Computed values

[DD-RSH-CAM] zircon (ZrSiO4), Bi dopant on a Si site (Bi(Si)): distance from the Bi atom to its nearest neighbour, O (charge +1) = 1.90 Å, displacement of the Bi atom from the lattice site (charge +1) = 0.03 Å, distance from the Bi atom to its nearest neighbour, O (charge 0) = 2.00 Å, displacement of the Bi atom from the lattice site (charge 0) = 0.42 Å, distance from the Bi atom to its nearest neighbour, O (charge -1) = 2.07 Å, displacement of the Bi atom from the lattice site (charge -1) = 0.55 Å
[DD-RSH-CAM] α-beryllium oxide, Bi dopant on a Be site (Bi(Be)): distance from the Bi atom to its nearest neighbour, O (charge -3) = 2.13 Å, displacement of the Bi atom from the lattice site (charge -3) = 0.32 Å, distance from the Bi atom to its nearest neighbour, O (charge -5) = 2.50 Å, displacement of the Bi atom from the lattice site (charge -5) = 0.06 Å